Crystal; Space group; Functional; Result
La-Zn compound La₄Zn₃; R-3, rhombohedral; r2SCAN; E_form -0.24 eV per atom
Co₂S (cobalt sulfide); Cmcm, orthorhombic; r2SCAN+D3(BJ); maximum distance from S to its first-shell neighbors 2.161 Å
Ni-Ag-Al compound Ni₄AgAl₅; P4/mmm, tetragonal; r2SCAN; E_form -0.56 eV per atom
Br₂Pb₃Te₂; C2/m, monoclinic; PBEsol; E_form -0.62 eV per atom